Simulation summary

compound	space group	functional	remark	lowest optical phonon at the zone centre (negative if imaginary) [cm⁻¹]
monoclinic In3AlGaN2Sb3	Cm, No. 8	SevenNet-l3i5 (machine-learned potential)	doubtful: it relaxed to a cell whose proportions differ from the given one's by over 8%	27.03